Computed values

According to HSE06, NaGaS2 (sodium gallium sulfide) (I-42d) (lattice fixed to that of AgGaS2) has a calculated smallest direct gap of 4.351 eV.
At the PBEsol level, strontium hexafluoroplumbate (SrPbF6) (P312) shows a lowest optical phonon at the zone centre (negative if imaginary) of 54.83 cm⁻¹, a mean electronic relative permittivity of 2.228, a long-wavelength refractive index (mean over directions) of 1.493 and a birefringence (extraordinary less ordinary index) of 0.032.
At the PBEsol level, Sc5Ru intermetallic (C2/m) shows a volume of 21.2 Å³ per atom.
At the PBEsol level, GaAl2N3 (gallium aluminum nitride) (P4/nmm) (remark: without LO-TO splitting) shows a highest zone-center phonon of 794 cm⁻¹.
At the PBEsol level, Li2GeSTe2 (P3m1) (remark: without LO-TO splitting) shows a highest zone-center phonon of 301 cm⁻¹.
According to r²SCAN, Sc4SbS4 (I4/m) has a phonon-limited resistivity at 300 K of 46.4 μΩ cm.
According to DD-PBE0+SOC, HgP2 (mercury phosphide) (Pna21) (-1.5% [001] uniaxial strain) has a calculated band gap of 1.59 eV.
At the optB86b-vdW level, NiGaO3 (nickel gallium oxide) (P63/mmc) shows a density of states within about 0.2 eV of the Fermi level of 0.266 states/eV per atom, a spin polarisation near the Fermi level of 98.80 % and a largest spin moment on one atom of 0.753 μB.
At the PBEsol level, KAl2F7 (potassium aluminum fluoride) (Cmmm) shows a volume of 11.2 Å³ per atom.
At the r2SCAN+SOC level, RhCu2Al4 (Cmmm) shows a formation energy of -0.53 eV per atom.
At the SevenNet-l3i5 (machine-learned potential) level, MgHfN2 (magnesium hafnium nitride) (R-3m) shows a volume of 11.4 Å³ per atom.
According to rigid-ion Morse (force field), Sc4TiO8 (scandium titanium oxide) (C2/m) (remark: doubtful: it relaxed to a cell whose proportions differ from the given one's by over 8%) has a bulk modulus of 131 GPa.
At the PBEsol level, CsNaLiTaS4 (I-4) (at 1 GPa) shows a volume of 25.9 Å³ per atom.
Experiment gives unstrained BeSe (F-43m) a band gap of 4.0 eV. At the DD-RSH-CAM level, zinc-blende beryllium selenide (F-43m) (+3% [001]/[110] shear strain) shows a calculated band gap of 3.80 eV.
At the PBEsol level, MgZn3Ge4As8 (P1) (lattice fixed to that of MgZn3Si4As8) (remark: without LO-TO splitting) shows a highest zone-center phonon of 332 cm⁻¹.
According to MS-PBEl, W4CuAl5 intermetallic (P4/mmm) has a density of states within about 0.2 eV of the Fermi level of 0.602 states/eV per atom.
According to r²SCAN, ordered Hf0.5Zr0.5N (P63/mmc) has a formation energy of -1.97 eV per atom.
At the PBEsol level, Ir4P4Te3S (R3) (ε_biax = +3% in the (0001) plane) (remark: without LO-TO splitting) shows a highest zone-center phonon of 383 cm⁻¹.
According to LDA, CaMgS2 (R-3m) has a formation energy of -1.95 eV per atom.
According to PET-OMat-S (machine-learned potential), dimanganese arsenide (Mn2As) (P4/nmm) (+2% [100] uniaxial strain) has a lowest optical phonon at the zone centre (negative if imaginary) of 58.09 cm⁻¹.
According to r²SCAN, MgTl2Se4 (magnesium thallium selenide) (P-42m) (lattice fixed to that of MgIn2Se4) has a calculated smallest direct gap of 0.665 eV.
At the r²SCAN level, NiCu3Al2 intermetallic (P-3m1) (remark: without LO-TO splitting) shows a highest zone-center phonon of 319 cm⁻¹.
At the PET-OMAD-S (machine-learned potential) level, HfW2TiO8 (hafnium tungsten titanium oxide) (Cmmm) (remark: without LO-TO splitting) shows a highest zone-center phonon of 781 cm⁻¹.
Experimentally, SnO2 (tetragonal, P42/mnm) has a formation enthalpy of -580.7 kJ/mol (298 K). At the r²SCAN level, anatase-type SnO2 (I41/amd) shows a formation energy of -1.78 eV per atom.
At the PET-OMat-S (machine-learned potential) level, Hf3Ta3Sn2 (R32) shows a transverse speed of sound in a polycrystal of 1.521 km/s and an elastic Debye temperature of 187.5 K.
According to HISS, Ge2N2O (Cmc21) (+1% [010] uniaxial strain) has a calculated band gap of 5.41 eV.
According to PBEsol, CsLiCdTeSe (C2221) has a static dielectric constant of 10.8.
According to r²SCAN, Cu2ZnGeTe4 (I-4) (ε_biax = +1% in the (110) plane) has an energy relative to the unstrained cell of 1.780 meV/atom and a mean in-plane stress, positive in tension of 1.039 GPa.
At the MACE-MPA-0 (machine-learned potential) level, LiCd2GaO4 (lithium cadmium gallium oxide) (I-42m) (lattice fixed to that of LiZn2GaO4) (remark: without LO-TO splitting) shows a highest zone-center phonon of 673 cm⁻¹.
According to r²SCAN, Zr6WPt (I4/mmm) (-1.6% uniaxial strain along [110]) has a volume of 20.6 Å³ per atom.
At the PBEsol level, Ta2MoIr intermetallic (P4/mmm) shows a density of states within about 0.2 eV of the Fermi level of 0.619 states/eV per atom, a mean Fermi velocity of 4.740 10⁵ m/s, a shear modulus (Hill average) of 93.48 GPa, a Young's modulus (Hill average) of 251.4 GPa, an elastic constant C11 of 373.1 GPa and an elastic constant C12 of 239.3 GPa.
At the r²SCAN level, MgLaNi2Ga2 (P-3m1) shows a resistivity from phonons at 300 K (in the basal plane) of 21.25 μΩ cm, a resistivity from phonons at 300 K (along c) of 63.49 μΩ cm, an electron-phonon coupling constant λ of 0.483 and an electrons' mean free path at 300 K of 5.876 nm.